Computed values

Ba4HfO6 (R-3c), (11-20) surface, ending in 2 Ba over 2 O / DFT (r2SCAN) / average surface stress (fxx + fyy)/2 (positive in tension): 0.5 N/m
α-aluminum(III) oxide, Va(Al)–N(O) complex / PBE0 (remark: N_O–v_Al(+1) can rearrange into a lower defect; N_O–v_Al can rearrange into a lower defect) / trap level Et − Ev (+1/0): 2.67 eV
CdZnTe2 (I-42d, tetragonal), point defect H(i) / hybrid DFT (HSE06) / trap level Et − Ev (+1/-1): 1.15 eV / trap depth Ec − Et (+1/-1): 0.73 eV
Mg5Se4S (Immm, orthorhombic), point defect N(Se), 4j, frac. coords. 0.5 0 0.3 / r2SCAN with HSE06 band edges (remark: further charges may be stable) / E_ZPL (electron capture, initial charge 0): 2.52 eV / relaxation energy E_rel (electron capture, initial charge 0): 1.05 eV / mean phonon energy ħω for electron capture at q = 0: 29 meV / lower limit on the Huang–Rhys factor for electron capture by a center of charge 0: 36.4 / classical CC-diagram barrier to nonradiative electron trapping by a defect of charge 0: 0.51 eV / emission peak energy for radiative electron capture in charge state 0: 1.47 eV
monoclinic gallium sesquioxide, Li(Ga)–In(Ga) complex / hybrid DFT (HSE06) (remark: the host may rearrange around In_Ga–Li_Ga(+2); shallow levels aren't counted) / maximum stable charge: 2 e
wurtzite gallium mononitride (P63mc, hexagonal), Si(Ga)–B(Ga) complex / hybrid DFT (HSE06) (remark: shallow levels aren't counted) / most favorable charge state for all EF from VBM to CBM: 1 e
Mg2ZnO3 (P-3m1, trigonal), point defect Zn(Mg), under the most favorable growth conditions for the defect / r2SCAN with HSE06 band edges / energy of formation for net charge 0 with the electron chemical potential at the VBM: 0.28 eV
Cd4ZnTe5 (R3m), In on Cd's site, site 3a at 0 0 0.2, in the growth that favours it most / r2SCAN+rVV10 with HSE06 band edges / energy of formation for net charge +1 with the electron chemical potential at the VBM: -0.77 eV / energy of formation for net charge 0 with the electron chemical potential at the VBM: 0.79 eV / energy of formation for net charge -1 with the electron chemical potential at the VBM: 2.56 eV
MnPtSe4 (C2/m, monoclinic) / r2SCAN+rVV10 / E_exf: 20.5 meV Å⁻² / exfoliation energy per atom: 78 meV per atom / monolayer ionization energy: 5.59 eV
monoclinic zirconium(IV) oxide, Va(Zr)–Va(O) complex / PBE0 (remark: the host may rearrange around v_O–v_Zr(0); the host may rearrange around v_Zr(-2); v_Zr can rearrange into a lower defect) / Eb for (Va(O)–Va(Zr))^0 from Va(O)^+2 + Va(Zr)^-2 (positive if bound): 2.37 eV
BaCuSeF (P4/nmm, tetragonal), point defect Va(Cu) / DD-RSH-CAM / trap level Et − Ev (0/-1): 0.10 eV / trap depth Ec − Et (0/-1): 3.32 eV
Cs9Tl4O3 (I23), (211) surface, ending in 2 Cs over O and, on the other side, ending in Cs over Cs and Tl / DFT (r2SCAN) / surface energy γ̄ (mean of top and bottom surfaces): 0.21 J/m^2 / average isotropic surface stress (positive = tensile): 0.2 N/m
platinum (Pt) (Fm-3m, cubic), (111) slab, Pt-terminated, with Pt beneath / DFT (r2SCAN) / outward relaxation of surface Pt atoms relative to the slab center: 0.01 Å
Nb5Bi (Cmmm), (110) surface, ending in Nb over Nb, Nb, Nb and Nb / DFT (r2SCAN) / vacuum work function: 4.0 eV
perovskite-type CeRh3B(100) surface, CeRh-terminated, with Rh2B beneath and, on the other side, Rh2B-terminated, with CeRh beneath / DFT (r2SCAN) / surface energy γ̄ (mean of top and bottom surfaces): 1.89 J/m^2 / average isotropic surface stress (positive = tensile): 2.7 N/m
Cu2CdGeTeS3 (Cm, monoclinic), point defect Va(S), under growth conditions most conducive to the defect, on the 2a site at (0.88, 0, 0.73) / r2SCAN with HSE06 band edges (remark: further charges may be stable) / energy of formation for net charge 0 with the electron chemical potential at the VBM: 1.02 eV
Cd2TeSe (P-4m2), Se vacancy, in the growth that favours it most / r2SCAN+rVV10 with HSE06 band edges (remark: further charges may be stable) / defect formation energy with EF halfway between the VBM and CBM: 1.20 eV
C (Fd-3m), Cu migration by the interstitial mechanism, diamond-cubic, charge +1 / hybrid DFT (HSE06) (remark: The lowest form's or the saddle's largest moves, in the smaller cell and then in HSE06, add up to over 0.8 Å, so HSE06's value is less sure) / energy barrier for three-dimensional migration: 0.20 eV
orthorhombic distrontium silicide (Pnma, orthorhombic), point defect La(Sr), on the 4c site with fractional coordinates (0.15, 0.25, 0.58) / hybrid DFT (HSE06) (remark: further charges may be stable) / trap level Et − Ev (+1/0): 0.82 eV / trap depth Ec − Et (+1/0): 0.00 eV
beta-strontium carbodiimide, point defect Cu(i), under the most favorable growth conditions for the defect / r2SCAN with HSE06 band edges (remark: further charges may be stable) / defect formation energy with EF halfway between the VBM and CBM: 2.33 eV
CaMg2Ni9 (R-3m, rhombohedral), neutral point defect Va(Ca), Ca-rich limit / DFT (r2SCAN) / E_form: 3.2 eV
Mn3AuN(110) surface (Pm-3m, cubic), MnAuN-terminated, with 2 Mn beneath / DFT (r2SCAN) / vacuum work function: 4.0 eV
cubic aluminium arsenide, Si(Al)–Be(Al) complex / hybrid DFT (HSE06) / Eb for EF at the VBM (positive if bound): 0.36 eV / Eb for EF at midgap (positive if bound): 0.36 eV / Eb for EF at the CBM (positive if bound): 0.36 eV / Eb for neutral defects (positive if bound): 2.46 eV
NaPr(SeO4)2 (P-1, triclinic), point defect O(i), at the chemical potentials of the host's decomposition phases / r2SCAN with HSE06 band edges / energy of formation for net charge +2 with the electron chemical potential at the VBM: 0.15 eV / energy of formation for net charge +1 with the electron chemical potential at the VBM: 0.59 eV / energy of formation for net charge 0 with the electron chemical potential at the VBM: 2.86 eV / energy of formation for net charge -1 with the electron chemical potential at the VBM: 5.40 eV / energy of formation for net charge -2 with the electron chemical potential at the VBM: 8.82 eV